Simulation summary

Formula & Symmetry & Theory & Result \\
\hline
Ca5Ge3H & I4/mcm, tetragonal & DFT (PBE) & density 3.19 g/cm³; energy above competing phases -9 meV/atom; cohesive energy 3.19 eV/atom; states at Fermi level 0.76 per eV per atom \\
NaMn3O6 & Cm & DFT (PBE) & density 4.16 g/cm³; energy above competing phases 47 meV/atom; cohesive energy 4.86 eV/atom \\